La2AgCu (P4/mmm, no. 123) by GAM → volume per atom 28.1 Å³/atom
ZrNb2Te6 (P-31m, no. 162) by optB88-vdW → volume per atom 28.4 Å³/atom
MoNb6Pd (I4/mmm, no. 139) by r²SCAN → volume per atom 17.3 Å³/atom
K2SnSeTe (P21/m) by PET-OMat-S+D3(BJ) (machine-learned potential) → volume per atom 38.2 Å³/atom